First-principles data

| formula | symmetry | system | method | remark | result |
|---|---|---|---|---|---|
| α2-Ti$_3$Al | - | Hg substitutional on Al (HgAl), substitution level 1/12 | HSE06 | - | calculated ε(lowest unoccupied) − ε(highest occupied) 0.000 eV |
| Pb$_4$Sn$_4$Se$_2$SbTe$_5$ | Cm | near configuration | HSE06 | - | calculated ε(lowest unoccupied) − ε(highest occupied) 0.000 eV |
| Mg$_2$BeCd$_3$Te$_6$ (magnesium beryllium cadmium telluride) | P3m1 | Sb substitutional on Te (SbTe) (site 3 of 6), 16.7% Sb-doped | BEEF-vdW | - | calculated ε(lowest unoccupied) − ε(highest occupied) 0.000 eV |
| CuSiO$_3$ | Pmma | As substitutional on Cu (AsCu), substitution level 1/6 | DD-r²SCANH | not the ground state | calculated ε(lowest unoccupied) − ε(highest occupied) 1.555 eV; cell spin magnetic moment 4 Bohr magnetons; maximum site-projected spin moment 0.790 Bohr magnetons |
| NbIrCuAl intermetallic | F$\bar{4}$3m | Sn substitutional on Al (SnAl), substitution level 1/8 | PBEsol | - | calculated ε(lowest unoccupied) − ε(highest occupied) 0.000 eV |
| m-LaNbO$_4$ | - | Ru substitutional on Nb (RuNb), 25% Ru-doped | B3PW91 | - | calculated ε(lowest unoccupied) − ε(highest occupied) 2.104 eV; cell spin magnetic moment 1 Bohr magnetons; maximum site-projected spin moment 0.667 Bohr magnetons |
| TlSe-type InGaTe$_2$ | I4/mcm | - | r2SCAN | - | calculated ε(lowest unoccupied) − ε(highest occupied) 0.065 eV |
| MgPd3O6 | Cmmm | Li substituting for Mg, 1 in 4 | optB86b-vdW | - | calculated ε(lowest unoccupied) − ε(highest occupied) 0.000 eV |
| CdGa$_4$Sb$_4$Se | Cm | Sn substitutional on Sb (SnSb) (site 2 of 4), substitution level 1/12 | LDA | - | calculated ε(lowest unoccupied) − ε(highest occupied) 0.000 eV |
| Si$_2$GeSn | Ama2 | neutral Si vacancy (VSi) (next to 1 Ge and 3 Si), cell size N$_{atoms}$ = 32 | r²SCAN+SOC | - | calculated ε(lowest unoccupied) − ε(highest occupied) 0.000 eV |
| InGa$_3$P$_2$Sb$_2$ | P$\bar{4}$m2 | neutral P vacancy (VP), cell size N$_{atoms}$ = 32 | HSE06 | - | calculated ε(lowest unoccupied) − ε(highest occupied) 0.000 eV |
| Si$_{35}$C$_{34}$O | P3 | - | PBEsol | doubtful | calculated ε(lowest unoccupied) − ε(highest occupied) 0.201 eV |